Computed values

## interstitial O near the a-SiO$_{2}$/a-InGaZnO$_{4}$ interface, 5.7 Å into the amorphous InGaZnO4 from interface 1, bonded to 1 In + 1 O + 1 Zn at charge +2, bonded to 2 Ga + 1 In + 1 Zn at charge -2
r2SCAN meta-GGA results
remark: one site in one model; shallow levels aren't counted; includes a wider rearrangement of the stack; the defect moves or rebonds away from this site; its depth differs with its charge
stable charge with the Fermi level at the VBM of amorphous InGaZnO4: 2 e
stable charge with the Fermi level at the CBM of amorphous InGaZnO4: -2 e